Formula	Symmetry	Case	Method	Remark	¹¹⁵In isotropic hyperfine constant [MHz]	Axial component of the ¹¹⁵In hyperfine tensor, (A∥ − a_iso)/2 [MHz]
cubic InP	F-43m	indium antisite on the phosphorus site, charge 0, spin 1, about C3v symmetry, nucleus: In with 4 P at 2.54 to 2.56 Å, 6.56 Å from the atom with the most spin, mean of 3 alike	r2SCAN on HSE06 geometries	the isotropic part lacks core polarization; in a test radical the isotropic part was over 25% off the all-electron value	16.2	2.19
c-In2O3	-	gallium substitutional on indium paired with a nitrogen substitutional on oxygen, charge +3, spin 1, on the In site with 6 O at a mean 2.19 Å, about C1 symmetry, nucleus: In with 5 O at 2.08 to 2.17 Å, 2.9 Å from the atom with the most spin	r2SCAN on HSE06 geometries	the ground state is unsure; the isotropic part lacks core polarization	-22.0	2.26